DFT results

Au on W's site in amorphous WSi2, mean over sites / PBEsol on r2SCAN geometries (remark: not checked against measurements; a learned potential made the glass; sites were chosen for an easy hop of the host's atom) / hopping barrier to a neighbouring vacant W site: 0.80 eV
Re substituted at the W position in non-crystalline W4N, mean over sites / RPBE on r2SCAN geometries (remark: not checked against measurements; a learned potential made the glass; sites were chosen for an easy hop of the host's atom) / hopping barrier to a neighbouring vacant W site: 0.93 eV
Bi substituted at the W position in non-crystalline WSi2, mean over sites / PBEsol on r2SCAN geometries (remark: not checked against measurements; a learned potential made the glass; some hops don't start from their lowest state; other atoms move most in some hops; some hops end in hardly any well; sites were chosen for an easy hop of the host's atom) / hopping barrier to a neighbouring vacant W site: 0.63 eV